DFT results

Within LAK, Sc2SnAs (space group R-3m) is found to have a mean density of states in a window of roughly ±0.2 eV centred on E<sub>F</sub> of 0.325 states/eV per atom and a Fermi-surface average of v<sub>F</sub> of 5.733 10⁵ m/s. Within PBEsol, Th2NSbO (space group P3m1) is found to have a mean density of states in a window of roughly ±0.2 eV centred on E<sub>F</sub> of 0.139 states/eV per atom, an isotropic shear modulus μ (Hill approximation) of 60.82 GPa, an isotropic Young's modulus in the Voigt–Reuss–Hill (VRH) scheme of 156.6 GPa, an elastic stiffness coefficient c<sub>11</sub> of 187.7 GPa, an elastic stiffness coefficient c<sub>12</sub> of 88.80 GPa and an elastic stiffness coefficient c<sub>13</sub> of 86.81 GPa. Within r2SCAN, PtLaGe<sub>2</sub>As (space group I4mm) is found to have a mean density of states in a window of roughly ±0.2 eV centred on E<sub>F</sub> of 0.300 states/eV per atom. TaNb<sub>2</sub> (space group C2/m) (+0.5% [100] uniaxial strain) was studied in rev-vdW-DF2, where its mean density of states in a window of roughly ±0.2 eV centred on E<sub>F</sub> equals 1.446 states/eV per atom, its Fermi-surface average of v<sub>F</sub> equals 4.630 10⁵ m/s, its strain energy per atom equals 0.215 meV/atom and its uniaxial stress (tension positive) equals 0.592 GPa. Al<sub>3</sub>WNb<sub>2</sub> (space group R-3m) was studied in optB86b-vdW, where its mean density of states in a window of roughly ±0.2 eV centred on E<sub>F</sub> equals 0.641 states/eV per atom. Within PBEsol, CuPd<sub>2</sub>Sn (space group Fm-3m) is found to have a mean density of states in a window of roughly ±0.2 eV centred on E<sub>F</sub> of 0.383 states/eV per atom and a Fermi-surface average of v<sub>F</sub> of 9.153 10⁵ m/s. Within TM, Sc2TiGaO (space group P4/mmm) is found to have a mean density of states in a window of roughly ±0.2 eV centred on E<sub>F</sub> of 0.656 states/eV per atom, a spin polarization P close to the Fermi level of -6.24 % and a largest local magnetic moment (spin contribution) of 0.331 Bohr magnetons. Mo<sub>4</sub>Ti<sub>3</sub> (space group R3m) was studied in PBEsol, where its mean density of states in a window of roughly ±0.2 eV centred on E<sub>F</sub> equals 1.024 states/eV per atom, its isotropic shear modulus μ (Hill approximation) equals 63.83 GPa, its isotropic Young's modulus in the Voigt–Reuss–Hill (VRH) scheme equals 172.9 GPa, its elastic stiffness coefficient c<sub>11</sub> equals 282.7 GPa, its elastic stiffness coefficient c<sub>12</sub> equals 162.6 GPa and its elastic stiffness coefficient c<sub>13</sub> equals 149.0 GPa. Within AM05, PtMoNb<sub>2</sub> (space group P4/mmm) (in the unit cell of Nb<sub>2</sub>MoCu) is found to have a mean density of states in a window of roughly ±0.2 eV centred on E<sub>F</sub> of 0.893 states/eV per atom and a Fermi-surface average of v<sub>F</sub> of 3.912 10⁵ m/s. Within r2SCAN+SOC, CuRuMo<sub>3</sub>Nb<sub>3</sub> (space group Pmm2) is found to have a mean density of states in a window of roughly ±0.2 eV centred on E<sub>F</sub> of 0.790 states/eV per atom. Within AM05, AuAg (space group Pmmn) is found to have a mean density of states in a window of roughly ±0.2 eV centred on E<sub>F</sub> of 0.254 states/eV per atom and a Fermi-surface average of v<sub>F</sub> of 11.35 10⁵ m/s. TiHf<sub>2</sub>CN<sub>2</sub> (space group I4/mmm) was studied in SCAN, where its mean density of states in a window of roughly ±0.2 eV centred on E<sub>F</sub> equals 0.252 states/eV per atom. Within HSE06, Mo<sub>2</sub>Ti (space group Cmmm) (in the unit cell of TiNb<sub>2</sub>) is found to have a mean density of states in a window of roughly ±0.2 eV centred on E<sub>F</sub> of 1.034 states/eV per atom. Nb<sub>3</sub>W<sub>5</sub> (space group P-4m2) was studied in HISS (remark: doubtful), where its mean density of states in a window of roughly ±0.2 eV centred on E<sub>F</sub> equals 0.659 states/eV per atom. TiNbGe (space group I4/mmm) (in the unit cell of HfTiGe) was studied in r2SCAN+rVV10, where its mean density of states in a window of roughly ±0.2 eV centred on E<sub>F</sub> equals 0.666 states/eV per atom. Within optB88-vdW, Y4CNO2 (space group I4/mmm) (on the lattice of Sc4CNO2) is found to have a mean density of states in a window of roughly ±0.2 eV centred on E<sub>F</sub> of 0.183 states/eV per atom. Within optPBE-vdW, Y2Au2In (space group Cmmm) is found to have a mean density of states in a window of roughly ±0.2 eV centred on E<sub>F</sub> of 0.678 states/eV per atom. TiNi5Al4 (space group P4/mmm) was studied in r2SCAN, where its mean density of states in a window of roughly ±0.2 eV centred on E<sub>F</sub> equals 0.625 states/eV per atom. Within r2SCAN, HfFe<sub>4</sub>Si<sub>3</sub> (space group P4/mmm) (remark: doubtful: the average over energy may be far from the value at the Fermi level itself, and can even change the other way) is found to have a mean density of states in a window of roughly ±0.2 eV centred on E<sub>F</sub> of 0.283 states/eV per atom. Within r2SCAN, AgAuMg<sub>6</sub> (space group I4/mmm) is found to have a mean density of states in a window of roughly ±0.2 eV centred on E<sub>F</sub> of 0.290 states/eV per atom. Sc<sub>3</sub>As<sub>2</sub>S (space group P-3m1) (biaxial ε<sub>∥</sub> = +2.4%, (0001) plane) was studied in HSE06, where its mean density of states in a window of roughly ±0.2 eV centred on E<sub>F</sub> equals 0.260 states/eV per atom, its strain energy per atom equals 12.45 meV/atom and its ⟨σ<sub>∥</sub>⟩ (tension positive) equals 4.087 GPa. Within rev-vdW-DF2, B2 PdMn (space group Pm-3m) (biaxial ε<sub>∥</sub> = +2.4%, (001) plane) (remark: not the ground state) is found to have a mean density of states in a window of roughly ±0.2 eV centred on E<sub>F</sub> of 0.491 states/eV per atom, a spin polarization P close to the Fermi level of -45.95 % and a largest local magnetic moment (spin contribution) of 3.917 Bohr magnetons. In experiments on unstrained PdMn (P4/mmm), the ordered moment is 4.4 μB (for Mn, neutron diffraction). Within HSE06, Y<sub>2</sub>B (space group R-3m) (in the unit cell of Y<sub>2</sub>C) is found to have a mean density of states in a window of roughly ±0.2 eV centred on E<sub>F</sub> of 1.179 states/eV per atom and a Fermi-surface average of v<sub>F</sub> of 2.440 10⁵ m/s. Within r2SCAN-L, GaPd<sub>2</sub>SrP (space group I4mm) is found to have a mean density of states in a window of roughly ±0.2 eV centred on E<sub>F</sub> of 0.567 states/eV per atom.